DFT results

Calculations on Sn3NO4F3 (R3, #146) (at 5 GPa) with r²SCAN yield a V/N of 14.6 Å³ per atom.

With LDA, we obtain for Sc2AuIn (P4/mmm, #123) a mean density of states in a window of roughly ±0.2 eV centred on EF of 0.830 states/eV per atom.

With GFN1-xTB (tight binding), we obtain for CSi3 (Pmmn) a wavenumber of the lowest-lying optical phonon at the Brillouin zone centre (negative if imaginary) of 123.7 cm^-1.

With r2SCANh, we obtain for GaAl4N5 (Imm2, #44) (-0.5% uniaxial strain along [100]) a calculated band gap of 4.39 eV.

With r²SCAN, we obtain for Sc4GaAs5 (Imm2, #44) (remark: without LO-TO splitting) an ω_max(Γ) of 285 cm^-1.

With LDA, we obtain for GeSi3 (Cmcm, #63) (-2.25% biaxial strain in the (001) plane, other dimensions held) an energy relative to the unstrained structure of 15.38 meV/atom and an average in-plane stress (tensile positive) of -5.593 GPa.

Calculations on HfZr3Ti2N6 (P-3m1, #164) with PBEsol+DMFT yield a largest long-lived d-shell local moment in the paramagnetic state of 0.107 μ_B, a max. instantaneous d moment of 1.411 μ_B and a quasiparticle mass renormalization of 1.084.

With LDA, we obtain for spinel magnesium indium oxide (Fd-3m, #227) a formation enthalpy of -2.08 eV atom⁻¹.

Calculations on Mg2CdTeSe2 (Cc, #9) with r²SCAN yield a formation enthalpy of -1.10 eV atom⁻¹.

With PBEsol+D3(BJ), we obtain for AuPS2 (Cm) (+0.8% uniaxial strain along [001]) an energy relative to the unstrained structure of 0.167 meV/atom and a uniaxial stress (tension positive) of 0.367 GPa.

Calculations on VCrTi2Ta2C6 (C2) with GGA-PBEsol (remark: doubtful: it relaxed to a cell whose proportions differ from the given one's by over 8%) yield a formation enthalpy of -0.60 eV atom⁻¹.

Calculations on Zn2SiS4 (Fd-3m, #227) with BEEF-vdW yield a direction-averaged hole mass mh (harmonic mean) of 0.582 mₑ, a VRH shear modulus G of 29.06 GPa, a Hill Young's modulus EH of 77.84 GPa, a C11 of 100.5 GPa, a C12 of 70.91 GPa and a C44 of 45.57 GPa.